We ran TM on orthorhombic FeHf2Si (space group Pmmn) (remark: doubtful: it includes the strain energy of another functional's geometry) and found that its energy relative to the Cmcm structure is 48.18 meV/atom.
We ran DFT (PBEsol) on ferroelectric LiTaO3 (space group R3c) and found that its energy relative to the Cmcm structure is -190.7 meV/atom.
We ran DFT (LDA) on tetragonal Cs3H2F (space group I4/mmm) (remark: doubtful: it includes the strain energy of another functional's geometry) and found that its energy relative to the Cmcm structure is 2.28 meV/atom.
We ran PET-OMat-S (machine-learned potential) on rhombohedral CoLu (space group R-3m) and found that its energy relative to the Cmcm structure is 411.6 meV/atom.
We ran SevenNet-0 (machine-learned potential) on CuO2 (space group P42/mnm) (remark: doubtful: it includes the strain energy of another functional's geometry) and found that its energy relative to the Cmcm structure is -71.63 meV/atom.
We ran sX-LDA on cubic scandium disilicide (ScSi2) (space group Fm-3m) (remark: doubtful: it includes the strain energy of another functional's geometry) and found that its energy relative to the Cmcm structure is 681.7 meV/atom.
We ran rMS-RPBEl on orthorhombic CoIr2Nb (space group Amm2) (remark: doubtful: it includes the strain energy of another functional's geometry) and found that its energy relative to the Cmcm structure is 15.10 meV/atom.
When rhombohedral SnIr (space group R-3m) is calculated with HSEsol (remark: doubtful: it includes the strain energy of another functional's geometry), the energy relative to the Cmcm structure is 314.6 meV/atom.
We ran LDA (VWN) on orthorhombic FeHf3 (space group Pnma) (remark: doubtful: it includes the strain energy of another functional's geometry) and found that its energy relative to the Cmcm structure is 15.31 meV/atom.
We ran WC on VC (space group P63/mmc) (started as wurtzite) (remark: doubtful: it includes the strain energy of another functional's geometry) and found that its energy relative to the Cmcm structure is -302.1 meV/atom.
When YC (space group P-6m2) is calculated with SevenNet-l3i5 (machine-learned potential), the energy relative to the Cmcm structure is 335.6 meV/atom.
When hexagonal hafnium digermanide (HfGe2) (space group P6/mmm) is calculated with hybrid DFT (HSE06) (remark: doubtful: it includes the strain energy of another functional's geometry), the energy relative to the Cmcm structure is 612.4 meV/atom.
When CaZn (space group Pm-3m) is calculated with DFT (r2SCAN) (remark: doubtful), the energy relative to the Cmcm structure is 26.53 meV/atom.
When cubic lanthanum monogermanide (LaGe) (space group F-43m) is calculated with BEEF-vdW (remark: doubtful: it includes the strain energy of another functional's geometry), the energy relative to the Cmcm structure is 787.7 meV/atom.
When tetragonal RuLaC2 (space group P41) is calculated with vdW-DF (remark: doubtful: it includes the strain energy of another functional's geometry), the energy relative to the Cmcm structure is 8.67 meV/atom.
We ran SCAN on cubic YGe (space group F-43m) (remark: doubtful: it includes the strain energy of another functional's geometry) and found that its energy relative to the Cmcm structure is 1096 meV/atom.
We ran PET-OMAD-S (machine-learned potential) on trigonal InTe2 (space group P-3m1) (remark: doubtful: it includes the strain energy of another functional's geometry) and found that its energy relative to the Cmcm structure is 39.59 meV/atom.
When BrI (space group Cmcm) (started as Cmc21) is calculated with HSE06+D3(BJ) (remark: doubtful: it includes the strain energy of another functional's geometry), the energy relative to the Cmcm structure is 0.23 meV/atom.
When monoclinic Sn2PdBa (space group C2/c) is calculated with AM05 (remark: doubtful: it includes the strain energy of another functional's geometry), the energy relative to the Cmcm structure is 80.54 meV/atom.
We ran r2SCAN+SOC on cubic GaCe (space group Pm-3m) (remark: doubtful: it includes the strain energy of another functional's geometry) and found that its energy relative to the Cmcm structure is 43.51 meV/atom.
We ran RPA@r2SCAN on CeNi (space group Pm-3m) (remark: doubtful: it includes the strain energy of another functional's geometry) and found that its energy relative to the Cmcm structure is 109.3 meV/atom.
When hexagonal Ga2IrBa (space group P63/mmc) is calculated with WC (remark: doubtful: it includes the strain energy of another functional's geometry), the energy relative to the Cmcm structure is 20.24 meV/atom.
When orthorhombic PbFBr (space group Cmcm) (started as P21/m) is calculated with WC (remark: doubtful: it includes the strain energy of another functional's geometry), the energy relative to the Cmcm structure is -0.03 meV/atom.